At the HSE06 ΔSCF on r²SCAN+rVV10 geometries level, a surface Si atom (bonded to H and 2 Si, and to C of the adsorbate; 0.1 Å above the adsorbate-free surface's top heavy atom; one of 2 alike) beside reacted 3-hexyne (inserted into a surface Si-Si bond) on H-terminated Si(100)-(2×1) (one H per dimer atom) (coverage 0.85 per nm²) (remark: other products may be lower) shows a BE(Si 2p3/2) relative to E$_{vac}$ of the surface prior to adsorption (single-line experimental calibration) of 104.28 eV and a XPS chemical shift of Si 2p3/2 from the substrate component of 0.37 eV.
At the HSE06 ΔSCF on r²SCAN+rVV10 geometries level, a Si atom (in C2H6NSi; bonded to H, N and C, and to O of the surface) of the adsorbed product of the step O-SiH(NMe2)2* → O-SiH(NMeCH2)* + HNMe2 (earlier: SiH(NMe2)3 binds at O-H and loses NMe2 as HNMe2) on α-cristobalite SiO2(101) with 4.9 single silanols per nm² (coverage 0.61 per nm²) (remark: its lab check passed, but had no case like this; the product may have lower forms) shows a BE(Si 2p3/2) relative to E$_{vac}$ of the surface prior to adsorption (single-line experimental calibration) of 107.60 eV and a XPS chemical shift of Si 2p3/2 from the substrate component of -1.09 eV.